Simulation summary

| Compound | Symmetry | Functional | Modulus of rigidity (G) [GPa] | Young's modulus E [GPa] | ν | Calculated density [g/cm3] | Bulk modulus [GPa] | A^U |
|---|---|---|---|---|---|---|---|---|
| monoclinic C18H30O24Zn3 | C2 | r2SCAN+rVV10 | 16.8 | 44.3 | 0.32 | 2.09 | 33.3 | 2.6 |